According to r2SCAN, Pd6AuZn (C2/m, #12) has a r²SCAN adsorption energy of H of -0.62 eV, a r²SCAN adsorption energy of O of 1.32 eV and a r²SCAN adsorption energy difference ΔE_H* − ΔE_O* of -1.94 eV.
At the HSE06 level, Mg2GeSiN4 (Pmn21) shows a calculated smallest direct gap of 3.97 eV.